Simulation summary

| crystal | case | method | remark | result |
|---|---|---|---|---|
| amorphous In-Ga-Zn oxide (In:Ga:Zn = 1:3:6) | O atom (bonded to 1 Ga and 2 Zn; 3.60 Å from the defect) at an O vacancy (charge 0; the missing O was bonded to 1 Ga and 3 Zn; nearest metals Zn at 1.7 Å, Zn at 1.7 Å, Zn at 1.9 Å, Ga at 2.1 Å and Ga at 3.3 Å) | LAK on r2SCAN geometries | such values missed their lab check; a learned potential made the glass | quadrupole coupling C_Q of ¹⁷O 4.39 MHz |
| amorphous Ga-Zn-O with Ga:Zn = 1:1 | O atom (bonded to 2 Ga and 1 Zn; 3.20 Å from the defect) at an O vacancy (charge +2; the missing O was bonded to 1 Ga and 3 Zn; nearest metals Ga at 2.1 Å, Zn at 2.2 Å, Zn at 2.3 Å, Zn at 2.4 Å and Zn at 3.7 Å) | LAK on r2SCAN geometries | such values missed their lab check; a learned potential made the glass | quadrupole coupling C_Q of ¹⁷O 5.93 MHz |
| amorphous Ga-Zn-O with Ga:Zn = 2:1 | O atom (bonded to 3 Ga at 1.84 to 1.89 Å) (the higher in coupling of 2 such), no defects, quench #3 | LAK on r2SCAN geometries | such values missed their lab check; a learned potential made the glass | quadrupole coupling C_Q of ¹⁷O 5.42 MHz |
| amorphous In-Zn-O with In:Zn = 1:1 | O atom (bonded to 3 In and 1 Zn at 1.93 to 2.32 Å), no defects, quench #7 | LAK on r2SCAN geometries | such values missed their lab check; a learned potential made the glass | quadrupole coupling C_Q of ¹⁷O -1.45 MHz |
| a-InGaZnO (In:Ga:Zn = 3:2:1) | O atom (bonded to 2 Ga and 1 Zn; to 1 In, 2 Ga and 1 Zn without the defect; 1.67 Å from the defect) at an O vacancy holding two H (charge +2; as one H on metal and a hydroxyl; the missing O was bonded to 2 In, 1 Ga and 1 Zn; nearest metals Zn at 1.8 Å, Ga at 1.9 Å, In at 2.8 Å, In at 2.8 Å and In at 3.2 Å) | LAK on r2SCAN geometries | such values missed their lab check; a learned potential made the glass | quadrupole coupling C_Q of ¹⁷O -3.84 MHz |
| amorphous In-Ga-Zn oxide (In:Ga:Zn = 4:1:1) | O atom (bonded to 3 In; 3.14 Å from the defect) at an O vacancy holding two H (charge +2; as one H on metal and a hydroxyl; the missing O was bonded to 4 In; nearest metals In at 2.1 Å, In at 2.3 Å, In at 2.5 Å, In at 2.6 Å and Ga at 3.3 Å) | r²SCAN | such values missed their lab check; a learned potential made the glass | quadrupole coupling C_Q of ¹⁷O 6.07 MHz; field-gradient asymmetry η 0.25 |
| amorphous Ga-Zn-O with Ga:Zn = 5:1 | O atom (bonded to 3 Ga at 1.84 to 1.90 Å), no defects, quench #5 | LAK on r2SCAN geometries | such values missed their lab check; a learned potential made the glass | quadrupole coupling C_Q of ¹⁷O 5.48 MHz |
| amorphous In-Zn-O with In:Zn = 1:3 | O atom (bonded to 1 In and 3 Zn; 3.87 Å from the defect) at interstitial H (charge +1; as a hydroxyl; nearest metals Zn at 2.4 Å, Zn at 2.5 Å, Zn at 2.7 Å, In at 2.8 Å and Zn at 3.0 Å) | HSE06 on r2SCAN geometries | such values missed their lab check; a learned potential made the glass | quadrupole coupling C_Q of ¹⁷O 0.74 MHz |
| amorphous Ga-Zn oxide (Ga:Zn = 1:5) | O atom (bonded to 3 Ga; 3.03 Å from the defect) at an O vacancy holding one H (charge +1; as H on metal; the missing O was bonded to 1 Ga and 3 Zn; nearest metals Ga at 1.8 Å, Zn at 2.1 Å, Zn at 2.6 Å, Zn at 2.8 Å and Ga at 3.2 Å) | LAK on r2SCAN geometries | such values missed their lab check; a learned potential made the glass | quadrupole coupling C_Q of ¹⁷O 4.25 MHz |
| amorphous In-Ga oxide (In:Ga = 2:1) | O atom (bonded to 4 In; 3.98 Å from the defect) at an O vacancy holding one H (charge +1; as H on metal; the missing O was bonded to 3 In and 1 Ga; nearest metals In at 2.2 Å, In at 2.2 Å, In at 2.2 Å, Ga at 2.3 Å and Ga at 4.0 Å) | HSE06 on r2SCAN geometries | such values missed their lab check; a learned potential made the glass | quadrupole coupling C_Q of ¹⁷O 1.60 MHz |
| a-InGaZnO (In:Ga:Zn = 5:1:6) | O atom (bonded to 2 In and 2 Zn at 1.98 to 2.52 Å), no defects, quench #7 | r2SCAN with semicore states | such values missed their lab check; a learned potential made the glass | quadrupole coupling C_Q of ¹⁷O 3.24 MHz |
| amorphous Ga-Zn-O with Ga:Zn = 1:2 | O atom (bonded to 4 Zn; 2.95 Å from the defect) at interstitial H (charge -1; as H on metal; nearest metals Zn at 1.7 Å, Zn at 1.8 Å, Zn at 1.9 Å, Zn at 2.6 Å and Zn at 3.3 Å) | HSE06 on r2SCAN geometries | such values missed their lab check; a learned potential made the glass; usually not the lowest form at this charge | quadrupole coupling C_Q of ¹⁷O 2.10 MHz |
| a-InGaZnO (In:Ga:Zn = 5:1:3) | O atom (bonded to 1 In, 1 Ga and 2 Zn at 1.93 to 2.23 Å), no defects, quench #5 | LAK on r2SCAN geometries | such values missed their lab check; a learned potential made the glass | quadrupole coupling C_Q of ¹⁷O -2.91 MHz |
| reduced-density amorphous InGaZnO₄ (ρ = 5.24 g cm⁻³) | O atom (bonded to 1 In and 2 Ga; 2.93 Å from the defect) at an O vacancy with one H 2.5 Å away (charge -1; as H on metal; the missing O was bonded to 1 In and 2 Zn; the metals nearest to the vacant site are Zn at 1.2 Å, In at 1.9 Å, Zn at 2.8 Å, Ga at 3.1 Å and Ga at 3.4 Å) | r²SCAN | such values missed their lab check; a learned potential made the glass; metals trap two of the electrons, and in HSE06 such forms are almost never as stable as charge +1 | quadrupole coupling C_Q of ¹⁷O 4.70 MHz; field-gradient asymmetry η 0.38 |
| amorphous In-Ga oxide (In:Ga = 1:5) | O atom (bonded to 3 Ga; 3.12 Å from the defect) at an O vacancy holding one H (charge -1; as H on metal; the missing O was bonded to 1 In and 2 Ga; nearest metals Ga at 1.3 Å, Ga at 2.0 Å, In at 2.2 Å, Ga at 3.5 Å and Ga at 3.6 Å) | r²SCAN | such values missed their lab check; a learned potential made the glass; metals trap two of the electrons, and in HSE06 such forms are almost never as stable as charge +1 | quadrupole coupling C_Q of ¹⁷O 4.65 MHz; field-gradient asymmetry η 0.69 |
| amorphous In-Ga-Zn oxide (In:Ga:Zn = 3:1:1) | O atom (bonded to 3 In and 1 Zn; 2.46 Å from the defect) at an O vacancy holding two H (charge 0; as two H on metals; the missing O was bonded to 1 In and 2 Ga; nearest metals Ga at 2.0 Å, Ga at 2.2 Å, In at 2.7 Å, In at 3.4 Å and In at 3.6 Å) | HSE06 on r2SCAN geometries | such values missed their lab check; a learned potential made the glass; the sign means little, as η is near 1 | quadrupole coupling C_Q of ¹⁷O 2.79 MHz |
| amorphous In-Zn-O with In:Zn = 2:1 | O atom (bonded to 3 In and 1 Zn at 2.01 to 2.19 Å), no defects, quench #4 | r2SCAN with semicore states | such values missed their lab check; a learned potential made the glass | quadrupole coupling C_Q of ¹⁷O 1.27 MHz |
| amorphous In-Ga-O with In:Ga = 1:1 | O atom (bonded to 3 In; 3.76 Å from the defect) at interstitial H (charge -1; as a hydroxyl; nearest metals Ga at 2.3 Å, Ga at 2.6 Å, In at 2.6 Å, Ga at 2.6 Å and In at 2.7 Å) | HSE06 on r2SCAN geometries | such values missed their lab check; a learned potential made the glass; metals trap two of the electrons, and in HSE06 such forms are almost never as stable as charge +1; includes a lasting rearrangement of the glass | quadrupole coupling C_Q of ¹⁷O 5.19 MHz |
| a-InGaZnO (In:Ga:Zn = 1:4:1) | O atom (bonded to 1 In and 2 Ga; 2.93 Å from the defect) at an O vacancy (charge 0; the missing O was bonded to 1 In, 2 Ga and 1 Zn; nearest metals Ga at 1.5 Å, Zn at 1.7 Å, Ga at 2.3 Å, In at 2.3 Å and Ga at 3.5 Å) | HSE06 on r2SCAN geometries | such values missed their lab check; a learned potential made the glass | quadrupole coupling C_Q of ¹⁷O 5.93 MHz |
| amorphous In-Ga-Zn oxide (In:Ga:Zn = 2:1:3) | O atom (bonded to 1 In and 2 Ga; 3.27 Å from the defect) at interstitial H (charge -1; as a hydroxyl; nearest metals Zn at 2.4 Å, Ga at 2.4 Å, Zn at 2.4 Å, Zn at 2.7 Å and Ga at 3.1 Å) | HSE06 on r2SCAN geometries | such values missed their lab check; a learned potential made the glass; it may ionize in a larger cell; metals trap two of the electrons, and in HSE06 such forms are almost never as stable as charge +1 | quadrupole coupling C_Q of ¹⁷O 4.89 MHz |
| amorphous In-Ga oxide (In:Ga = 1:2) | O atom (of a hydroxyl; neighbours Ga at 1.86 Å (which has 4 O), Ga at 1.90 Å (4 O); H at 0.999 Å; 1.0 Å from the defect) at interstitial H (charge -1; as a hydroxyl; nearest metals Ga at 2.4 Å, Ga at 2.5 Å, Ga at 2.5 Å, In at 2.9 Å and Ga at 3.2 Å) | r²SCAN | such values missed their lab check; a learned potential made the glass; metals trap two of the electrons, and in HSE06 such forms are almost never as stable as charge +1 | quadrupole coupling C_Q of ¹⁷O 6.47 MHz; field-gradient asymmetry η 0.48 |
| amorphous In-Ga oxide (In:Ga = 3:1) | O atom (bonded to 4 In; 3.13 Å from the defect) at an O vacancy holding one H (charge +1; as H on metal; the missing O was bonded to 3 In and 1 Ga; nearest metals In at 2.0 Å, In at 2.4 Å, Ga at 2.5 Å, In at 2.6 Å and In at 2.8 Å) | HSE06 on r2SCAN geometries | such values missed their lab check; a learned potential made the glass; includes a lasting rearrangement of the glass; the sign means little, as η is near 1 | quadrupole coupling C_Q of ¹⁷O -2.11 MHz |
| amorphous form of Ga₂O₃ | O atom (bonded to 4 Ga; 2.72 Å from the defect) at interstitial H (charge -1; as H on metal; nearest metals Ga at 1.6 Å, Ga at 2.0 Å, Ga at 2.7 Å, Ga at 2.9 Å and Ga at 2.9 Å) | r²SCAN | such values missed their lab check; a learned potential made the glass; usually not the lowest form at this charge | quadrupole coupling C_Q of ¹⁷O 2.87 MHz; field-gradient asymmetry η 0.31 |
| a-InGaZnO (In:Ga:Zn = 10:1:1) | O atom (bonded to 4 In; 3.19 Å from the defect) at an O vacancy (charge 0; the missing O was bonded to 4 In; nearest metals In at 1.4 Å, In at 2.1 Å, In at 2.2 Å, In at 2.5 Å and In at 3.8 Å) | r²SCAN | such values missed their lab check; a learned potential made the glass; it may ionize in a larger cell | quadrupole coupling C_Q of ¹⁷O 1.69 MHz; field-gradient asymmetry η 0.61 |
| a-InGaZnO (In:Ga:Zn = 2:3:1) | O atom (bonded to 3 In and 1 Ga; 3.89 Å from the defect) at an O vacancy holding one H (charge +1; as H on metal; the missing O was bonded to 2 In and 2 Ga; nearest metals In at 2.1 Å, Ga at 2.2 Å, Ga at 2.4 Å, In at 2.5 Å and Zn at 2.9 Å) | r²SCAN | such values missed their lab check; a learned potential made the glass; the sign means little, as η is near 1 | quadrupole coupling C_Q of ¹⁷O -2.51 MHz; field-gradient asymmetry η 0.96 |
| amorphous In-Zn-O with In:Zn = 1:2 | O atom (bonded to 1 In and 3 Zn at 1.90 to 2.35 Å), no defects, quench #5 | LAK on r2SCAN geometries | such values missed their lab check; a learned potential made the glass | quadrupole coupling C_Q of ¹⁷O -1.28 MHz |
| a-InGaZnO (In:Ga:Zn = 1:1:2) | O atom (bonded to 1 In, 1 Ga and 1 Zn; 2.96 Å from the defect) at an O vacancy holding one H (charge +1; as H on metal; the missing O was bonded to 1 Ga and 2 Zn; nearest metals Ga at 1.9 Å, Zn at 1.9 Å, Zn at 2.5 Å, Ga at 3.3 Å and Zn at 3.4 Å) | LAK on r2SCAN geometries | such values missed their lab check; a learned potential made the glass | quadrupole coupling C_Q of ¹⁷O 4.06 MHz |
| a-InGaZnO (In:Ga:Zn = 1:1:4) | O atom (bonded to 1 In, 1 Ga and 2 Zn; 3.91 Å from the defect) at an O vacancy holding one H (charge +1; as H on metal; the missing O was bonded to 2 In and 2 Zn; nearest metals In at 1.9 Å, Zn at 2.0 Å, Zn at 2.2 Å, In at 3.0 Å and Ga at 3.0 Å) | HSE06 on r2SCAN geometries | such values missed their lab check; a learned potential made the glass | quadrupole coupling C_Q of ¹⁷O 3.22 MHz |
| a-InGaZnO (In:Ga:Zn = 1:2:1) | O atom (bonded to 2 In, 1 Ga and 1 Zn; 2.69 Å from the defect) at an O vacancy holding one H (charge -1; as H on metal; the missing O was bonded to 1 In, 1 Ga and 1 Zn; nearest metals In at 1.6 Å, Zn at 1.9 Å, Ga at 2.1 Å, Ga at 3.1 Å and Ga at 3.3 Å) | HSE06 on r2SCAN geometries | such values missed their lab check; a learned potential made the glass; it may ionize in a larger cell; metals trap two of the electrons, and in HSE06 such forms are almost never as stable as charge +1; includes a lasting rearrangement of the glass | quadrupole coupling C_Q of ¹⁷O 5.33 MHz |
| amorphous form of In₂O₃ | O atom (neighbours In at 2.06 Å (which has 5 O), In at 2.08 Å (5 O), In at 2.08 Å (5 O); 2.52 Å from the defect) at an O vacancy (charge +2; the missing O was bonded to 4 In; nearest metals In at 2.4 Å, In at 2.4 Å, In at 2.4 Å, In at 2.5 Å and In at 3.1 Å) | HSE06 on r2SCAN geometries | such values missed their lab check; a learned potential made the glass | quadrupole coupling C_Q of ¹⁷O 4.38 MHz; field-gradient asymmetry η 0.44 |